DFT results

WVO₄ [I4₁md] | r2SCAN meta-GGA | volume per atom: 10.4 Å3/atom
Hf2ZrSnS8 [C2/m], sheet, 1 layer | rVV10 | E_vac − E_VBM: 6.68 eV
Pt₃Sn(0001) [P6₃/mmc], 6.9-Å-thick slab | vdW-DF2 | average DOS within approximately ±0.2 eV of the Fermi level: 0.994 states/eV per atom
AgZn₂GaO₄(100) [I4̄2m], 12.0-Å-thick slab | r2SCAN meta-GGA | conduction band minimum below the vacuum level: 6.09 eV
Ni₆In₂SnSb [Pmm2], neutral In vacancy (VIn) (site 1 of 2), 30-atom simulation cell | GGA-PBEsol | average DOS within approximately ±0.4 eV of the Fermi level: 0.711 states/eV per atom
RbCrSe2 [R3m], (11-20) surface, 3.8 Å film | BLYP | max. atomic spin moment ms: 3.208 Bohr magnetons
MnCuGa [P6₃/mmc], Cu-site Au (AuCu), 1 in every 12 substituted | BEEF-vdW | average DOS within approximately ±0.4 eV of the Fermi level: 0.563 states/eV per atom | spin polarization around the Fermi energy: -32.73 % | total magnetic moment per cell: 35.42 Bohr magnetons | max. atomic spin moment ms: 3.027 Bohr magnetons
SnS₂ [I4₁/amd], Sn-site Pb (PbSn), 1 in every 8 substituted | GGA-PBEsol | computed largest gap near EF: 0.426 eV | computed electronic gap between occupied and empty levels: 0.426 eV; vs measured: undoped SnS2 (hexagonal, P-3m1): band gap 2.3 eV
Zr6CoSn2 [P-62m], neutral Co-on-Sn antisite, 27-atom cell | r2SCAN meta-GGA | average DOS within approximately ±0.4 eV of the Fermi level: 1.007 states/eV per atom
Zr₃Se₄Te₂, neutral Se vacancy (VSe) (site 1 of 2) in a sheet, 27-atom simulation cell | HISS | conduction band minimum below the vacuum level: 4.69 eV
TiRh₈(110) [I4/mmm], 17.1-Å-thick slab | r2SCAN+SOC | average DOS within approximately ±0.2 eV of the Fermi level: 1.264 states/eV per atom
Zr₄Zn₃Al [P4/mmm] | SevenNet-l3i5 (machine-learned potential) | compression modulus: 105 GPa
Cd₄HgSeTe₄ [Imm2] | HSE06 hybrid DFT | computed band gap: 1.00 eV
Ni₃Sb₂As₂(010) [P2₁/c], 9.5-Å-thick slab | r2SCAN meta-GGA | average nearest-neighbour interatomic distance: 2.372 Å | slab thickness d between the centres of the outermost atoms: 8.312 Å | minimum interatomic distance: 2.279 Å
In₄Al₃As₆Sb [Cm], In-site Zn (ZnIn) (site 1 of 4), 1 in every 12 substituted | SevenNet-0 (machine-learned potential) | substitution energy E_sub: -0.14 eV
AuAgCuIn(112̄0) [P3m1], 7.5-Å-thick slab | r2SCAN meta-GGA | average DOS within approximately ±0.2 eV of the Fermi level: 0.321 states/eV per atom
Sc4Au3In [R-3m], neutral Sc-on-Au antisite (8-fold site), 32-atom cell, from the pure elements | r2SCAN meta-GGA | formation enthalpy: 2.42 eV
AgAu2InSb2 [P-4m2], neutral Au vacancy, 24-atom cell | r2SCAN meta-GGA | average nearest-neighbor outward relaxation at the defect site: -0.236 Å | max. displacement of host atoms: 0.537 Å
Sr₂RuH₆(111) [Fm3̄m], 13.0-Å-thick slab | PBEsol+DMFT | maximum dynamically screened moment of a d shell in the paramagnetic state: 0.000 Bohr magnetons | max. d-shell μ_inst: 1.187 Bohr magnetons
GdScO3 [P21/m], (001) surface, 12.0 Å film | r2SCAN meta-GGA | conduction band minimum below the vacuum level: 1.78 eV
NaHF2 [Pnnm], neutral F vacancy, 32-atom cell, from the pure elements | SevenNet-0 (machine-learned potential) | formation enthalpy: 5.11 eV
CaAsP₂ [P1̄] | HISS | computed smallest direct gap: 0.668 eV
Ta₂Ru₃ [I4/mmm] | OFR2 | average DOS within approximately ±0.4 eV of the Fermi level: 0.675 states/eV per atom
Sr₂CaGa₂Ge₂ [Immm] | r2SCAN meta-GGA | volume per atom: 26.5 Å3/atom